First-principles data

Calculations on an ordered monolayer of the thiol C11H24S (R-SH → RS* + ½ H2, R = undecyl) on unmodified copper (100) (3.94 molecules/nm², 1 per cell) with rev-vdW-DF2 (remark: not checked against measurements) yield a work function of the bare surface of 4.82 eV.